Calculated properties

## glassy InGaZnO$_4$, O atom (bonded to 2 In, 1 Ga and 1 Zn; 3.55 Å from the defect) at an O vacancy holding one H (charge -1; as H on metal; the missing O was bonded to 3 In and 1 Ga; nearest metals In at 2.1 Å, In at 2.3 Å, Ga at 2.4 Å, In at 2.6 Å and Ga at 3.7 Å)
LAK on r2SCAN geometries results
remark: such values missed their lab check; a learned potential made the glass; metals trap two of the electrons, and in HSE06 such forms are almost never as stable as charge +1; the sign means little, as η is near 1
quadrupole coupling C_Q of ¹⁷O: 3.66 MHz